Simulation summary

Formula, Space group, Functional, Result
Y2Ir5B2, "R-3m, no. 166", r2SCAN, unscreened Drude plasma energy 2.20 eV; smallest principal value of unscreened ħω_p 1.91 eV; lowest-energy plasmon 16.20 eV; solar absorptance α_s (opaque) 40 %; daylight transmission at 10 nm thickness 18 %; hyperbolic bandwidth 0.00 eV
Ta2Ru6C, "Fm-3m, no. 225", r2SCAN, unscreened Drude plasma energy 5.21 eV; lowest-energy plasmon 11.93 eV; solar absorptance α_s (opaque) 42 %; daylight transmission at 10 nm thickness 12 %; mean imaginary dielectric constant ε₂ due to interband transitions at wavelengths of 800 to 2500 nm 30
Ti5Mn4In, "P4/mmm, no. 123", r2SCAN, unscreened Drude plasma energy 3.30 eV; smallest principal value of unscreened ħω_p 2.16 eV; lowest-energy plasmon 15.05 eV; solar absorptance α_s (opaque) 44 %; daylight transmission at 10 nm thickness 18 %; hyperbolic bandwidth 0.00 eV
SrPd2Al2, "I4/mmm, no. 139", r2SCAN, unscreened Drude plasma energy 5.94 eV; smallest principal value of unscreened ħω_p 3.85 eV; lowest-energy plasmon 12.37 eV; localised surface plasmon Q factor (−ε_1/ε_2) for 633 nm light 2.1; solar absorptance α_s (opaque) 23 %; daylight transmission at 10 nm thickness 44 %
Ga5Al, Cmmm, r2SCAN, unscreened Drude plasma energy 11.82 eV; smallest principal value of unscreened ħω_p 11.23 eV; lowest-energy plasmon 13.97 eV; localised surface plasmon Q factor (−ε_1/ε_2) for 633 nm light 3.5; solar absorptance α_s (opaque) 7 %; daylight transmission at 10 nm thickness 8 %
Pr2Ni2Sn, Immm, r2SCAN, unscreened Drude plasma energy 3.22 eV; smallest principal value of unscreened ħω_p 2.97 eV; lowest-energy plasmon 13.21 eV; localised surface plasmon Q factor (−ε_1/ε_2) for 633 nm light 0.04; solar absorptance α_s (opaque) 43 %; daylight transmission at 10 nm thickness 23 %
Y2ScCu4Ge2Si2, Immm, r2SCAN, unscreened Drude plasma energy 3.17 eV; smallest principal value of unscreened ħω_p 2.33 eV; lowest-energy plasmon 16.01 eV; solar absorptance α_s (opaque) 50 %; daylight transmission at 10 nm thickness 25 %; hyperbolic bandwidth 0.00 eV
MgCuAu2, "P4/mmm, no. 123", r2SCAN, unscreened Drude plasma energy 8.04 eV; smallest principal value of unscreened ħω_p 7.89 eV; localised surface plasmon Q factor (−ε_1/ε_2) for 633 nm light 1.6; solar absorptance α_s (opaque) 20 %; daylight transmission at 10 nm thickness 32 %; hyperbolic bandwidth 0.00 eV
Ca3YRh8, "R3m, no. 160", r2SCAN, unscreened Drude plasma energy 4.58 eV; smallest principal value of unscreened ħω_p 4.50 eV; lowest-energy plasmon 9.89 eV; localised surface plasmon Q factor (−ε_1/ε_2) for 633 nm light 0.90; solar absorptance α_s (opaque) 31 %; daylight transmission at 10 nm thickness 24 %
ZrTa6C3S6, C2/m, r2SCAN, unscreened Drude plasma energy 3.02 eV; smallest principal value of unscreened ħω_p 2.06 eV; lowest-energy plasmon 22.02 eV; solar absorptance α_s (opaque) 50 %; daylight transmission at 10 nm thickness 45 %; hyperbolic bandwidth 0.00 eV
YNi2Te3, "P21/m, no. 11", r2SCAN, unscreened Drude plasma energy 2.84 eV; smallest principal value of unscreened ħω_p 1.76 eV; lowest-energy plasmon 16.53 eV; solar absorptance α_s (opaque) 55 %; daylight transmission at 10 nm thickness 49 %; hyperbolic bandwidth 0.00 eV
Sc3AlB4, "Pmmm, no. 47", r2SCAN, unscreened Drude plasma energy 3.94 eV; smallest principal value of unscreened ħω_p 3.36 eV; lowest-energy plasmon 18.42 eV; solar absorptance α_s (opaque) 51 %; daylight transmission at 10 nm thickness 33 %; hyperbolic bandwidth 0.00 eV